First-principles data

crystal, space group, functional, hole mass (harmonic mean over directions) [m_e]
ordered In₀.₄Ga₀.₂Al₀.₄N, I4̄m2, PBEsol, 0.370